First-principles data

Within DFT-PBEsol, orthorhombic PbO2 (lead dioxide) (Pnma, no. 62) (remark: doubtful: the average over energy may be far from the value at the Fermi level itself, and can even change the other way) is found to have a density of electronic states g(E) within roughly 0.4 eV on either side of the Fermi level of 0.572 states/eV per atom.
Within SevenNet-0 (machine-learned potential), a Rh-for-Co substitution (Rh_Co) in orthorhombic Sn4CoSc (Fmmm, no. 69) (site fraction 1/4) is found to have a ΔE_sub of -1.18 eV.
A vanadium-for-Re substitution (site 1 of 2) in orthorhombic MoRe3O12 (Pmmm, no. 47) (site fraction 1/6) was studied in DFT-PBEsol, where its density of electronic states g(E) within roughly 0.4 eV on either side of the Fermi level equals 0.170 states/eV per atom.
tetragonal Zn8Ir(100) surface (I4/mmm, no. 139) (8.1 Å thick film) was studied in DFT-r2SCAN, where its mean nearest-neighbour distance equals 2.599 Å, its slab thickness d between the centres of the outermost atoms equals 6.850 Å and its minimum interatomic distance equals 2.571 Å.
Within DFT-PBEsol, the (110) surface of MgC2 (P42/mnm) (5.5 Å film) is found to have an E_vac − E_CBM of 3.35 eV.
Within DFT-r2SCAN, a neutral Ge vacancy (V_Ge) in tetragonal GeSiO4 (P-42_1m, no. 113) (24 atoms per supercell) is found to have a total magnetization of the cell of 3.969 Bohr magnetons and a maximum atom-resolved spin moment of 0.498 Bohr magnetons.
Within DFT-PBEsol, hexagonal IrBa (P6_3/mmc, no. 194) is found to have a density of electronic states g(E) within roughly 0.2 eV on either side of the Fermi level of 1.405 states/eV per atom.
The (010) surface of NbCuSn (Pnma) (7.8 Å film) was studied in r2SCAN+SOC, where its density of electronic states g(E) within roughly 0.2 eV on either side of the Fermi level equals 0.508 states/eV per atom.
A neutral Ba interstitial (Ba_i) in tetragonal In6ZnBa (P4/mmm, no. 123) (32 atoms per supercell) was studied in r2SCAN+rVV10, where its density of electronic states g(E) within roughly 0.4 eV on either side of the Fermi level equals 0.304 states/eV per atom.
Within DFT-r2SCAN, Sr (Im-3m) is found to have a lattice parameter along the a axis of 4.816 Å. As measured, it has a = 4.85 Å (γ, bcc, high-temperature phase, stable above 813 K).
Within HSE03, tetragonal CaMoO4 (calcium molybdate) (P4/nbm, no. 125) (remark: doubtful) is found to have a reciprocal of the direction-averaged inverse hole effective mass of 1.886 m_e.
The (110) surface of MgY2Ag (P4/mmm) (5.2 Å film) was studied in HISS, where its density of electronic states g(E) within roughly 0.2 eV on either side of the Fermi level equals 0.929 states/eV per atom.